{"compound": "Au4Ag2ZnCd", "space_group": "I4/mmm", "method": "AM05", "remark": "doubtful: it includes the strain energy of another functional's geometry", "enthalpy of mixing ΔH_mix from the P4/mmm end members Au2AgZn and Au2AgCd [meV per atom]": 22.18}